Computed values

(11-20)-oriented CsPrS2 surface in #166, 4.2 Å thick | TASK | total magnetic moment per atom 0.5 μB per atom
(1 1 0)-oriented Pt2Ni3Al5 surface in #123, 8.3 Å thick | BLYP | work function Φ 4.4 eV
Ni3Sn-type La3Al in P63/mmc, (0001) surface, 10.7 Å film | DFT-HSE06 | N(E) within ~0.2 eV of EF 0.793 states/eV per atom
Ca2Zn3Ga4Si in #115, neutral missing zinc atom (5-fold site), supercell size: 30 atoms | DFT-PBEsol | N(E) within ~0.4 eV of EF 0.298 states/eV per atom
Ti2Si3 in #69, zirconium at the titanium position (11-fold site), sublattice concentration 1/12 | DFT-HSE06 | N(E) within ~0.4 eV of EF 0.241 states/eV per atom
Ba2Pd3AuIn4 in C222 | MS-PBEl | N(E) within ~0.4 eV of EF 0.540 states/eV per atom
Sr2LaTaO6 in P21/c, neutral Ta-on-La antisite, 40-atom cell | DFT-r2SCAN | average outward relaxation of the first-neighbor shell around the defect -0.298 Å | largest displacement of a host atom 0.460 Å
(1 1 0)-oriented Cu2CdSiS2Te2 surface in #42, 5.8 Å thick | DFT-r2SCAN | surface energy per unit area 0.3 J m⁻²
(1 1 0)-oriented MoIr3Al2 surface in #123, 4.1 Å thick | DFT (LDA) | work function Φ 5.2 eV
RhNiP in #189 | DFT-r2SCAN | cell volume per atom 12 Å³ per atom
Ta3MoSi2C6 in P3m1, neutral Si-on-Mo antisite, 48-atom cell, from the pure elements | SevenNet-0 (machine-learned potential) | formation enthalpy -0.3 eV
(1 0 1)-oriented Nb4VGa3 surface in #140, 11.1 Å thick | r²SCAN+SOC | work function Φ 4.0 eV
(1 0 0)-oriented Hf2Nb3C2N3 surface in #12, 13.8 Å thick | DFT-HSE06 (remark: doubtful: it includes the strain energy of another functional's geometry) | surface energy per unit area 3.8 J m⁻²
Mg4Co in #15 | WC | N(E) within ~0.4 eV of EF 0.568 states/eV per atom | spin polarisation in the vicinity of the Fermi level -33.40 % | largest local spin magnetic moment μ_spin 1.006 Bohr magnetons
A15 Cr3Si, hafnium at the chromium position, sublattice concentration 1/24 | r²SCAN-L | N(E) within ~0.4 eV of EF 0.683 states/eV per atom
NiAs-type BaO in #194 | DFT-HSE06 | computed max. energy gap near EF 3.901 eV | computed E_gap (HOMO-LUMO) 3.901 eV [experimental value: BaO (Fm-3m): band gap = 4.2 eV (single crystal)]
NbSe2Cl2 in #2, sheet, 1-layer | HSE12 | EA 3.6 eV
(1 0 0)-oriented SrAu2Al2 surface in #129, 4.4 Å thick | DFT-HSE06 | work function Φ 3.3 eV
Sb2S2Te in #160, sheet, 1-layer | HISS (remark: doubtful) | ionisation energy 5.5 eV
AgBiSBr2 in #63, neutral missing silver atom, supercell size: 30 atoms | HSE06+D3(BJ) (remark: doubtful) | total magnetization of the cell 1 Bohr magnetons
IrCu in C2/m | HSE03 | N(E) within ~0.2 eV of EF 0.768 states/eV per atom
Rb2VF2Cl4 in #12 | DFT-r2SCAN | lattice parameter a 9.108 Å | b lattice parameter 10.05 Å | cell length c 6.726 Å
spinel CdIn2O4, gallium at the indium position, doped with 12.5% gallium | vdW-DF3-opt2 | computed max. energy gap near EF 0.907 eV | computed E_gap (HOMO-LUMO) 0.907 eV
Sr2Ir3AgSn4 in #115 | r²SCAN+SOC | N(E) within ~0.4 eV of EF 0.581 states/eV per atom